[DFT-r2SCAN] an O vacancy with 2 N in place of 2 O beside it near the interface of amorphous HfO2 on amorphous InGa3Zn2O8, 0.2 Å into the amorphous HfO2 from interface 1 (remark: one site in one model; shallow levels aren't counted; includes a wider rearrangement of the stack; the defect moves or rebonds away from this site; a nearby site is lower; a lower state of another sort isn't counted; a more oxidized form may be more stable): stable charge with the Fermi level at the VBM of amorphous InGa3Zn2O8 = 6 e